We ran harmonic transition-state theory on optB88-vdW//rev-vdW-DF2 on the reaction Mo((CH₃)₃CN)2(N(CH₃)₂)2* → Mo(CH₃C(CH₂)(CH₃)N)((CH₃)₃CN)(N(CH₃)₂)2* + H* on Mo(321) precovered with 16.2 B per nm² (1.67 nm² cell) (remark: the same calculation in rev-vdW-DF2 missed its lab check on clean surfaces' barriers; an adsorbed state may be short-lived; the barrier may be far too high, as the path may not begin at the reactant's lowest pose; may be too fast, as any rise to the separated fragments isn't counted) and found that its log10 of the forward rate constant in s⁻¹ (200 °C) is 0.7, its log10 of the forward rate constant in s⁻¹ (300 °C) is 2.9 and its log10 of the forward rate constant in s⁻¹ (400 °C) is 4.4.
We ran harmonic transition-state theory on r2SCAN+rVV10//rev-vdW-DF2 on Ir(hfac)(CO)₂* → Ir(hfac)(CO)* + CO* on Ir(211) with 4.4 Al atoms nm⁻² preadsorbed (1.82 nm² cell, hfac: hexafluoroacetylacetonate) (remark: the same calculation in rev-vdW-DF2 missed its lab check on clean surfaces' barriers; it may split as it lands; may be too fast, as any rise to the separated fragments isn't counted) and found that its log10 of the forward rate constant in s⁻¹ (200 °C) is 9.7, its log10 of the forward rate constant in s⁻¹ (300 °C) is 10.3 and its log10 of the forward rate constant in s⁻¹ (400 °C) is 10.8.
We ran harmonic transition-state theory on r2SCAN+rVV10//rev-vdW-DF2 on the loss of one H atom from adsorbed CH₃OH to the Ru(10-15) surface, leaving CH₃O* and H*, at a C₂H₅ precoverage of 5.9 per nm² (1.35 nm² cell) (remark: the same calculation in rev-vdW-DF2 missed its lab check on clean surfaces' barriers; the layer has a lower arrangement that the search missed; the search may have missed a lower arrangement of the layer) and found that its log10 of the forward rate constant in s⁻¹ (200 °C) is 7.5, its log10 of the forward rate constant in s⁻¹ (300 °C) is 8.5 and its log10 of the forward rate constant in s⁻¹ (400 °C) is 9.1.
When the reaction Rh(CH2CHCHCH2)(Cp)* → Rh(cyclo[CCHCHCHCH])(CH2CHCHCH2)* + H* on Rh(211) precovered with 7.9 O per nm² (1.78 nm² cell) is calculated with harmonic transition-state theory on rev-vdW-DF2 (remark: this method missed its lab check on clean surfaces' barriers; the surface itself rearranges; the layer rearranges into a higher form than its reference, and a lower one may exist; may be too fast, as any rise to the separated fragments isn't counted), the log10 of the forward rate constant in s⁻¹ (200 °C) is 4.3, the log10 of the forward rate constant in s⁻¹ (300 °C) is 5.9, the log10 of the forward rate constant in s⁻¹ (400 °C) is 7.0 and the log10 of the reaction probability per collision from the gas (300 °C, if the layer doesn't block it) is 0.0.